First-principles data

formula; space group; system; functional; remark; formation energy [eV]
CrRh₇; Fm3̄m, cubic; neutral antisite Rh on the Cr sublattice (RhCr), 32-atom cell, Rh-rich; r2SCAN; doubtful; 0.11